crystal & space group & case & theory & remark & result \\
\hline
Sb$_{2}$Se & #12 & - & r²SCAN+rVV10 & - & bulk modulus 42 GPa \\
Ag$_{3}$SnP$_{7}$ & #11 & - & r2SCAN & - & elastic constant (C11) 134 GPa; elastic constant (C12) 45.8 GPa; elastic constant (C13) 40.4 GPa; elastic constant (C22) 128 GPa; elastic constant (C23) 32.5 GPa; elastic constant (C33) 157 GPa \\
GdNi$_{2}$O$_{4}$ & #227 & - & r²SCAN+U & - & magnetic moment 1.43 μB/atom \\
Ca$_{9}$Ga$_{10}$Nb$_{2}$Si$_{6}$O$_{42}$ & #1 & - & r2SCAN & - & magnetisation 0.028 T \\
Sr$_{2}$Rh$_{2}$Ge & #15 & - & r2SCAN & - & reflectance (450 nm) 47 %; reflectance (550 nm) 53 %; reflectance (633 nm) 52 %; reflectance (650 nm) 52 % \\
CaTa4O11 & P6322 & - & r2SCAN & - & hole mass (in the ab plane) 2.5 m_e; hole mass (along c) 7.6 m_e \\
BaCuPuO$_{5}$ & #15 & - & r²SCAN+U & - & electrons per atom (filled shells, Ba 5p) 5.9; band centre from the valence band top (filled shells, Ba 5p) -10.93 eV; electrons per atom (filled shells, Cu 3d) 9.2; band centre from the valence band top (filled shells, Cu 3d) -2.14 eV; electrons per atom (filled shells, Pu 6d) 1.6; band centre from the valence band top (filled shells, Pu 6d) -3.85 eV \\
C$_{12}$H$_{9}$ClFNO$_{3}$ & #2 & - & r²SCAN+rVV10 & - & electron mass (at 9° from a) 1.6 m_e; electron mass (at 19° from [10−1]) 2.5 m_e \\
Dy$_{5}$Au$_{2}$Bi & #140 & - & r2SCAN & - & volume 26.7 Å³/atom \\
Ta2MoMn & Fm-3m & - & r2SCAN & - & interband ε2 (3 eV) 27; interband ε2 (5 eV) 14 \\
InSb(P2O7)2 & Pna21 & 121Sb Mössbauer spectrum & r2SCAN & - & isomer shift against InSb (Sb) 9.71 mm/s; quadrupole coupling (Sb) -1.52 mm/s; field gradient Vzz (Sb) 3.47 ×10²¹ V/m²; field gradient's asymmetry (Sb) 0.29 \\
Rh & #194 & - & r2SCAN & - & nearest neighbours (Rh–Rh) 2.69 Å \\
HfNb2Cr8Al & R3m & - & r2SCAN & metallic, and in good metals electrons carry most of the heat & bulk over shear modulus 2.66; longitudinal sound speed 6.36 km/s; transverse sound speed 3.18 km/s; mean sound speed 3.57 km/s; Debye temperature 444 K; minimum lattice thermal conductivity 1.2 W/(m K) \\
YAu3Si2 & C2/m & - & r2SCAN & - & computed band gap 0.00 eV \\
SrSiN$_{2}$ & #122 & - & r2SCAN & - & bulk modulus 145 GPa \\
LiTlMgBr$_{4}$ & #11 & - & r²SCAN+rVV10 & - & volume 29.4 Å³/atom \\
La$_{2}$Pt$_{3}$Zn$_{5}$ & #72 & - & r2SCAN & - & electrons per atom (filled shells, Zn 3d) 10; band centre from the Fermi level (filled shells, Zn 3d) -7.39 eV \\
MgHgF6 & R-3 & - & r2SCAN & - & magnetic moment 0.25 μB/atom \\
MoNiGe & #62 & - & r2SCAN & - & electrons per atom (filled shells, Ge 4p) 3.0; band centre from the Fermi level (filled shells, Ge 4p) -4.50 eV \\
Fe$_{6}$GeSi & #123 & - & r2SCAN & - & absorption of a small sphere in water (400 to 700 nm) 18 μm²/μm³; absorption of a small sphere in water (700 to 1350 nm) 5.3 μm²/μm³ \\
InGa$_{2}$ & #194 & - & r2SCAN & - & states at the Fermi level 0.40 per eV per atom \\
C12H19N3O2 & P-1 & - & r²SCAN+rVV10 & - & hole mass (at 10° from [1−1−1]) 3.2 m_e; hole mass (at 21° from b) 3.7 m_e \\
monoclinic Ce$_2$PbRb$_2$S$_6$ & No. 12 & - & r²SCAN+rVV10 & - & mean Bader charge (Rb) 0.82 e; mean Bader charge (Pb) 1.06 e; mean Bader charge (Ce) 1.96 e; mean Bader charge (S) -1.11 e \\
RbTl$_{3}$I$_{4}$ & #65 & - & r²SCAN shifted to the HSE06 gap+SOC & - & refractive index at 589 nm (along a) 2.44; refractive index at 589 nm (along b) 2.44; refractive index at 589 nm (along c) 2.45 \\
Eu$_{4}$B$_{4}$O$_{11}$F$_{2}$ & #15 & - & r2SCAN & - & gap slope with pressure 9.9 meV/GPa; computed gap slope with log volume -1.38 eV; computed least direct gap slope with log volume -1.37 eV; log moment slope with log volume 0.18; hydrostatic bulk modulus 139 GPa \\
VMnAs2 & Pnnm & - & r2SCAN & - & electrons per atom (filled shells, V 3d) 3.9; band centre from the Fermi level (filled shells, V 3d) -1.91 eV; electrons per atom (filled shells, Mn 3d) 5.5; band centre from the Fermi level (filled shells, Mn 3d) -3.37 eV; electrons per atom (filled shells, As 4s) 1.7; band centre from the Fermi level (filled shells, As 4s) -11.46 eV \\
Sc3Ag2Zn & P-3m1 & - & r2SCAN & - & nearest neighbours (Sc–Ag) 2.90 Å; nearest neighbours (Sc–Zn) 2.90 Å \\
V$_{2}$FeGa & #40 & - & r2SCAN & - & log moment slope with log volume 2.97; hydrostatic bulk modulus 150 GPa \\
YAgTe$_{2}$ & #5 & - & r²SCAN+rVV10 & - & volume 29.0 Å³/atom \\
Pd5AuP & P4/mmm & - & r2SCAN & - & mean interband ε2 from 800 to 2500 nm 35 \\
Ba3Pt4Sn4 & Immm & - & r2SCAN & - & formation energy -0.84 eV/atom \\
Mn$_{2}$Fe$_{3}$V(PO$_{4}$)$_{6}$ & #146 & - & r²SCAN+U & - & electron density of states mass 17 m_e; effective density of conduction states at 300 K 1.7e+21 per cm³; distance to the next conduction band of its spin 0.15 eV; distance to the conduction bottom of the other spin 0.03 eV; hole mass 5.4 m_e; hole density of states mass 7.5 m_e \\